Calculations on the gas-phase dissociative electron attachment e⁻ + MoCp(NH2)2 → MoCp(NH2) + NH2⁻ with r2SCAN-D4//ωB97X-D3(BJ) (remark: not checked against measurements; a ground state's spin is unsure) yield a 0 K thermochemical threshold energy of 2.61 eV. Calculations on Br-atom loss on electron ionization of gaseous RhOBr2 (products: RhOBr⁺ + Br + 2 e⁻) with B2GP-PLYP-D3(BJ)//ωB97X-D3(BJ) (remark: not checked against measurements; a ground state's spin is unsure) yield a 0 K thermochemical threshold energy of 12.38 eV. Calculations on the gas-phase dissociative electron attachment e⁻ + BH(NEtMe) → BH + NEtMe⁻ with CCSD(T)//ωB97X-D3(BJ) (remark: not checked against measurements) yield a 0 K thermochemical threshold energy of 3.89 eV. With B2GP-PLYP-D3(BJ)//ωB97X-D3(BJ), we obtain for the gas-phase dissociative electron attachment e⁻ + GeMe3Br → GeMe3⁻ + Br (remark: not checked against measurements) a 0 K thermochemical threshold energy of 2.73 eV.